First-principles data

- pair of neutral Sc and Co atoms in vacuum, lowest-energy state found, zero impact parameter, as a function of c.m. collision energy: scalar-relativistic CCSD(T) (remark: not checked against measurements) r_min(E = 1 eV) 1.457 Å, r_min(E = 3 eV) 1.392 Å, r_min(E = 10 eV) 1.266 Å, r_min(E = 30 eV) 1.103 Å, r_min(E = 100 eV) 0.885 Å, r_min(E = 300 eV) 0.691 Å
- pair of neutral Ga and Cd atoms in vacuum, lowest-energy state found, zero impact parameter, as a function of c.m. collision energy: scalar-relativistic Hartree-Fock (remark: not checked against measurements) r_min(E = 1 eV) 2.323 Å, r_min(E = 3 eV) 2.021 Å, r_min(E = 10 eV) 1.679 Å, r_min(E = 30 eV) 1.394 Å, r_min(E = 100 eV) 1.119 Å, r_min(E = 300 eV) 0.879 Å
- pair of neutral V and Ba atoms in vacuum, lowest-energy state found, zero impact parameter, as a function of c.m. collision energy: scalar-relativistic LDA (remark: not checked against measurements) r_min(E = 1 eV) 1.920 Å, r_min(E = 3 eV) 1.811 Å, r_min(E = 10 eV) 1.615 Å, r_min(E = 30 eV) 1.388 Å, r_min(E = 100 eV) 1.109 Å, r_min(E = 300 eV) 0.861 Å
- an isolated pair of neutral V and Co atoms, lowest electronic state found, head-on collision, by centre-of-mass energy: scalar-relativistic MP2 (remark: not checked against measurements; less sure, as one determinant describes the pair poorly) r_min(E = 3000 eV) 0.3497 Å
- pair of neutral H and Si atoms in vacuum, lowest-energy state found, zero impact parameter, as a function of c.m. collision energy: scalar-relativistic MP2 (remark: not checked against measurements) r_min(E = 1 eV) 1.037 Å, r_min(E = 3 eV) 0.968 Å, r_min(E = 10 eV) 0.823 Å, r_min(E = 30 eV) 0.631 Å, r_min(E = 100 eV) 0.3839 Å, r_min(E = 300 eV) 0.2196 Å
- pair of neutral Ni and Rb atoms in vacuum, lowest-energy state found, zero impact parameter, as a function of c.m. collision energy: scalar-relativistic LDA (remark: not checked against measurements) r_min(E = 1 eV) 1.695 Å, r_min(E = 3 eV) 1.604 Å, r_min(E = 10 eV) 1.441 Å, r_min(E = 30 eV) 1.245 Å, r_min(E = 100 eV) 1.005 Å, r_min(E = 300 eV) 0.798 Å
- pair of neutral Li and Be atoms in vacuum, lowest-energy state found, zero impact parameter, as a function of c.m. collision energy: scalar-relativistic LDA (remark: not checked against measurements) r_min(E = 1 eV) 1.658 Å, r_min(E = 3 eV) 1.383 Å, r_min(E = 10 eV) 0.926 Å, r_min(E = 30 eV) 0.619 Å, r_min(E = 100 eV) 0.3962 Å, r_min(E = 300 eV) 0.2303 Å
- pair of neutral Si and Kr atoms in vacuum, lowest-energy state found, zero impact parameter, as a function of c.m. collision energy: scalar-relativistic r2SCAN (remark: not checked against measurements) r_min(E = 1 eV) 2.164 Å, r_min(E = 3 eV) 1.909 Å, r_min(E = 10 eV) 1.610 Å, r_min(E = 30 eV) 1.332 Å, r_min(E = 100 eV) 1.015 Å, r_min(E = 300 eV) 0.736 Å
- pair of neutral Si and Bi atoms in vacuum, lowest-energy state found, zero impact parameter, as a function of c.m. collision energy: scalar-relativistic ωB97M-V (remark: not checked against measurements; lacks spin-orbit coupling, which matters here) r_min(E = 1 eV) 1.872 Å, r_min(E = 3 eV) 1.787 Å, r_min(E = 10 eV) 1.612 Å, r_min(E = 30 eV) 1.378 Å, r_min(E = 100 eV) 1.086 Å
- pair of neutral I and Re atoms in vacuum, lowest-energy state found, zero impact parameter, as a function of c.m. collision energy: scalar-relativistic LDA (remark: not checked against measurements) r_min(E = 300 eV) 1.008 Å, r_min(E = 1000 eV) 0.754 Å, r_min(E = 3000 eV) 0.556 Å
- pair of neutral Cl and Cd atoms in vacuum, lowest-energy state found, zero impact parameter, as a function of c.m. collision energy: scalar-relativistic Hartree-Fock (remark: not checked against measurements) r_min(E = 1000 eV) 0.574 Å, r_min(E = 3000 eV) 0.3889 Å
- pair of neutral Cu and Os atoms in vacuum, lowest-energy state found, zero impact parameter, as a function of c.m. collision energy: scalar-relativistic CCSD(T) (remark: not checked against measurements; lacks spin-orbit coupling, which matters here; less sure, as one determinant describes the pair poorly) r_min(E = 3 eV) 1.765 Å, r_min(E = 10 eV) 1.570 Å
- pair of neutral Ne and Au atoms in vacuum, lowest-energy state found, zero impact parameter, as a function of c.m. collision energy: scalar-relativistic Hartree-Fock (remark: not checked against measurements) r_min(E = 1000 eV) 0.529 Å, r_min(E = 3000 eV) 0.3613 Å
- pair of neutral Si and Tc atoms in vacuum, lowest-energy state found, zero impact parameter, as a function of c.m. collision energy: scalar-relativistic PBE0 (remark: not checked against measurements) r_min(E = 1000 eV) 0.522 Å, r_min(E = 3000 eV) 0.3517 Å
- pair of neutral Ge and La atoms in vacuum, lowest-energy state found, zero impact parameter, as a function of c.m. collision energy: scalar-relativistic r2SCAN (remark: not checked against measurements; r2SCAN's free La atom has a configuration that isn't the lowest in CCSD(T)) r_min(E = 1 eV) 1.960 Å, r_min(E = 3 eV) 1.877 Å, r_min(E = 10 eV) 1.698 Å, r_min(E = 30 eV) 1.466 Å, r_min(E = 100 eV) 1.172 Å, r_min(E = 300 eV) 0.908 Å
- pair of neutral Sn and Ba atoms in vacuum, lowest-energy state found, zero impact parameter, as a function of c.m. collision energy: scalar-relativistic MP2 (remark: not checked against measurements) r_min(E = 1 eV) 2.387 Å, r_min(E = 3 eV) 2.194 Å, r_min(E = 10 eV) 1.920 Å, r_min(E = 30 eV) 1.631 Å, r_min(E = 100 eV) 1.295 Å, r_min(E = 300 eV) 1.014 Å
- pair of neutral Se and Ru atoms in vacuum, lowest-energy state found, zero impact parameter, as a function of c.m. collision energy: scalar-relativistic MP2 (remark: not checked against measurements; far from CCSD(T), as second order isn't enough) r_min(E = 1 eV) 1.698 Å, r_min(E = 3 eV) 1.641 Å, r_min(E = 10 eV) 1.515 Å
- pair of neutral Ga and Mo atoms in vacuum, lowest-energy state found, zero impact parameter, as a function of c.m. collision energy: scalar-relativistic Hartree-Fock (remark: not checked against measurements) r_min(E = 1 eV) 2.259 Å, r_min(E = 3 eV) 2.007 Å, r_min(E = 10 eV) 1.690 Å, r_min(E = 30 eV) 1.397 Å, r_min(E = 100 eV) 1.094 Å, r_min(E = 300 eV) 0.839 Å
- pair of neutral Ru and Pd atoms in vacuum, lowest-energy state found, zero impact parameter, as a function of c.m. collision energy: scalar-relativistic Hartree-Fock (remark: not checked against measurements) r_min(E = 1 eV) 2.138 Å, r_min(E = 3 eV) 1.940 Å, r_min(E = 10 eV) 1.689 Å, r_min(E = 30 eV) 1.423 Å, r_min(E = 100 eV) 1.144 Å, r_min(E = 300 eV) 0.917 Å
- pair of neutral As and Br atoms in vacuum, lowest-energy state found, zero impact parameter, as a function of c.m. collision energy: scalar-relativistic ωB97M-V (remark: not checked against measurements) r_min(E = 1 eV) 1.801 Å, r_min(E = 3 eV) 1.722 Å, r_min(E = 10 eV) 1.563 Å, r_min(E = 30 eV) 1.350 Å, r_min(E = 100 eV) 1.072 Å, r_min(E = 300 eV) 0.825 Å
- pair of neutral Cl atoms in vacuum, lowest-energy state found, zero impact parameter, as a function of c.m. collision energy: scalar-relativistic CCSD(T) (remark: not checked against measurements; less sure, as one determinant describes the pair poorly) r_min(E = 3000 eV) 0.2783 Å
- pair of neutral S and Ni atoms in vacuum, lowest-energy state found, zero impact parameter, as a function of c.m. collision energy: scalar-relativistic MP2 (remark: not checked against measurements) r_min(E = 3000 eV) 0.3187 Å
- an isolated pair of neutral Ni and Tc atoms, lowest electronic state found, head-on collision, by centre-of-mass energy: scalar-relativistic CCSD(T) (remark: not checked against measurements; less sure, as one determinant describes the pair poorly) r_min(E = 1 eV) 1.717 Å, r_min(E = 3 eV) 1.632 Å, r_min(E = 10 eV) 1.457 Å, r_min(E = 30 eV) 1.253 Å, r_min(E = 100 eV) 1.017 Å, r_min(E = 300 eV) 0.805 Å
- pair of neutral Rh and In atoms in vacuum, lowest-energy state found, zero impact parameter, as a function of c.m. collision energy: scalar-relativistic Hartree-Fock (remark: not checked against measurements) r_min(E = 3 eV) 2.025 Å, r_min(E = 10 eV) 1.769 Å, r_min(E = 30 eV) 1.511 Å, r_min(E = 100 eV) 1.217 Å, r_min(E = 300 eV) 0.953 Å, r_min(E = 1000 eV) 0.706 Å